We ran DFT-r2SCAN on CsZnInBr4Cl2 (C2) and found that its V/N is 35.3 Å^3/atom. When K2SrSnTe4 (No. 121) is calculated with DFT-PBEsol, the compression modulus is 18 GPa. When Lu2CuAu (No. 225) (in the unit cell of Y2CuAu) is calculated with DFT-PBEsol, the average DOS within approximately ±0.2 eV of the Fermi level is 0.533 states/eV per atom and the ⟨vF⟩ is 5.065 10⁵ m/s. When 211 MAX phase vanadium aluminium carbide (+1.5% uniaxial deformation along [1-100]) is calculated with DFT-HSE06, the average DOS within approximately ±0.2 eV of the Fermi level is 0.424 states/eV per atom, the strain energy is 2.532 meV atom⁻¹ and the uniaxial stress σ (positive in tension) is 4.468 GPa. We ran r2SCAN+D3(BJ) on Pd3TeS3Se2 (No. 8) (remark: without LO-TO splitting) and found that its highest optical phonon frequency at Γ is 280 cm-1. We ran DFT-HSE06 on L12 Ni3Co and found that its lowest optical-branch frequency at the BZ center (negative for an imaginary mode) is 197.9 cm-1. When EuCuGe3 (No. 107) is calculated with DFT-r2SCAN, the ΔHf is -0.38 eV/atom. When HfCuNi3Zn (No. 160) is calculated with N12, the ΔHf is -0.35 eV/atom. We ran DFT-PBEsol on In2AlGaS4 (C2) and found that its CBM effective mass is 0.43 m0. When Ba3ZrSn2O9 (No. 164) is calculated with TASK, the calculated electronic band gap is 4.35 eV. When Mg2AgAl (No. 194) is calculated with optB88-vdW, the average DOS within approximately ±0.2 eV of the Fermi level is 0.273 states/eV per atom. When Na2Rh (No. 225) is calculated with optB88-vdW, the ΔHf is 0.70 eV/atom.